Computed values

crystal, symmetry, system, functional, result, experimental value
PdNi3Ag2Sn2, Pm, +1.5% biaxial strain parallel to (010), PBE, mean density of states in a window of roughly ±0.2 eV centred on E_F 0.591 states/eV per atom; E_strain 2.691 meV/atom; half-trace of the in-plane stress tensor (compression negative) 1.996 GPa, -
Cu3Au-type Ni3Mn, -, -, AM05, mean density of states in a window of roughly ±0.2 eV centred on E_F 1.262 states/eV per atom; spin polarisation near the Fermi level 18.84 %; highest spin moment of any atom 2.850 Bohr magnetons, "ordered moment 3.15 μB (for Mn, atomically ordered alloy, approximate value)"
IrCuAl, Fmmm, cell parameters taken from CoCuAl, PBE, mean density of states in a window of roughly ±0.2 eV centred on E_F 0.526 states/eV per atom, -
LuIn3, Pm-3m, -, MS2, mean density of states in a window of roughly ±0.2 eV centred on E_F 0.432 states/eV per atom, -
Pd, Fm-3m, -, WC, mean density of states in a window of roughly ±0.2 eV centred on E_F 2.236 states/eV per atom; average Fermi velocity 2.781 10⁵ m/s, -
NbTaAl6, C2/m, +1% biaxial strain parallel to (001), PBE, mean density of states in a window of roughly ±0.2 eV centred on E_F 0.145 states/eV per atom; E_strain 2.623 meV/atom; half-trace of the in-plane stress tensor (compression negative) 2.671 GPa, -
Sn4S5Te2Se, -, two-dimensional (2D) nanosheet, r2SCAN, mean density of states in a window of roughly ±0.2 eV centred on E_F 0.113 states/eV per atom, -
TaSiC2, R3m, -, PBEsol, mean density of states in a window of roughly ±0.2 eV centred on E_F 0.385 states/eV per atom; average Fermi velocity 3.735 10⁵ m/s, -
HfMo4N5, C2/m, -, r2SCAN, mean density of states in a window of roughly ±0.2 eV centred on E_F 0.339 states/eV per atom, -
TlBi, Pm-3m, -, LDA, mean density of states in a window of roughly ±0.2 eV centred on E_F 0.596 states/eV per atom, -
KTaSe3, Pm-3m, -, revTPSS, mean density of states in a window of roughly ±0.2 eV centred on E_F 0.410 states/eV per atom, -
Zr3CN, R3c, "(0001) in-plane biaxial strain of +3%, no out-of-plane cell relaxation", PBEsol, mean density of states in a window of roughly ±0.2 eV centred on E_F 0.783 states/eV per atom; E_strain 35.96 meV/atom; half-trace of the in-plane stress tensor (compression negative) 12.55 GPa, -
ZrCu2Hg, Fm-3m, -, PBE, mean density of states in a window of roughly ±0.2 eV centred on E_F 0.347 states/eV per atom; average Fermi velocity 5.523 10⁵ m/s; Hill-averaged shear modulus G_H 48.15 GPa; Hill Young's modulus E_H 127.7 GPa; elastic tensor component C11 156.5 GPa; elastic tensor component C12 105.8 GPa, -
dhcp La, P63/mmc, -, RPBE, mean density of states in a window of roughly ±0.2 eV centred on E_F 1.598 states/eV per atom, -
HfTiC2, P4/mmm, -, PBE, mean density of states in a window of roughly ±0.2 eV centred on E_F 0.148 states/eV per atom, -
NaAg4Bi2, R-3m, -, PBEsol, mean density of states in a window of roughly ±0.2 eV centred on E_F 0.283 states/eV per atom, -